GLLB-SC predicts that ilmenite-type LiNbO3 (space group R-3) (remark: doubtful) has an electron effective mass of 3.52 m_e.